Calculated properties

Compound, Symmetry, Functional, Remark, HfGa2Al3–TiGa2Al3 mixing energy (P-4m2 endmembers as reference) [meV per atom]
tetragonal ordered Hf0.5Ti0.5Ga2Al3, "I-42m, No. 121", DFT-r2SCAN, doubtful: the cell and its end members may not have kept one structure, 5.933